Calculated properties

Task: estimate the DFT (r2SCAN) result for Ni3Co4Al in P4/mmm.
Answer: energy of formation -0.14 eV per atom

Task: estimate the DFT-PBEsol result for Ti$_{3}$Si in #59.
Answer: volume 15.1 Å³ per atom

Q: What does DFT (LDA) give for Ge2W in I4/mmm?
A: The density of states within about 0.2 eV of the Fermi level is 0.288 states/eV per atom and the mean Fermi velocity is 4.578 10⁵ m/s.

Task: estimate the mBEEF result for CsCl-type AlRh (biaxial ε$_{∥}$ = -0.75%, (001) plane).
Answer: density of states within about 0.2 eV of the Fermi level 0.261 states/eV per atom, mean Fermi velocity 5.623 10⁵ m/s, energy relative to the unstrained cell 1.974 meV/atom and mean in-plane stress, positive in tension -2.832 GPa

Q: What does HSE06+D3 give for fcc Rn?
A: The volume is 77.1 Å³ per atom.

Q: What does WC give for InMoO$_{2}$ in #166?
A: The density of states within about 0.2 eV of the Fermi level is 0.457 states/eV per atom and the mean Fermi velocity is 5.758 10⁵ m/s.

Task: estimate the DFT-PBEsol result for Ni2CoGaO6 in R3 (+3% biaxial strain in the (0001) plane, other dimensions held).
Answer: net moment 0.20 μB per atom

Q: What does DFT-PBEsol give for HfTiNb2Si8 in P2?
A: The calculated band gap is 0.00 eV.

Task: estimate the DFT-PBEsol result for ZnSiN$_{2}$ in #160.
Answer: elastic constant C13 96.11 GPa, elastic constant C33 369.4 GPa, elastic constant C44 78.93 GPa, Poisson's ratio (Hill average) 0.284, longitudinal speed of sound in a polycrystal 8.023 km/s and transverse speed of sound in a polycrystal 4.408 km/s

Task: estimate the DFT (r2SCAN) result for TiPdSi2 in P4/mmm (+2% biaxial strain in the (001) plane, other dimensions held).
Answer: density of states within about 0.2 eV of the Fermi level 0.476 states/eV per atom, mean Fermi velocity 4.514 10⁵ m/s, energy relative to the unstrained cell 11.74 meV/atom and mean in-plane stress, positive in tension 6.459 GPa

Task: estimate the DFT-PBEsol result for Co$_{5}$Mo in #65.
Answer: net moment 0.66 μB per atom

Q: What does hybrid DFT (HSE06) give for fergusonite LuNbO4 in C2/c?
A: The calculated band gap is 5.30 eV.

Q: What does DFT-PBEsol give for B2 VRu in Pm-3m?
A: The density of states within about 0.2 eV of the Fermi level is 1.648 states/eV per atom and the mean Fermi velocity is 3.022 10⁵ m/s.

Task: estimate the HISS result for V$_{2}$Ti$_{3}$N$_{4}$ in #12.
Answer: density of states within about 0.2 eV of the Fermi level 0.162 states/eV per atom

Q: What does SevenNet-0 (machine-learned potential) give for Ni$_{2}$CoFe$_{3}$ in #12?
A: The lowest optical phonon at the zone centre (negative if imaginary) is 114.1 cm⁻¹.

Task: estimate the SOGGA result for InScGe in #63.
Answer: density of states within about 0.2 eV of the Fermi level 0.425 states/eV per atom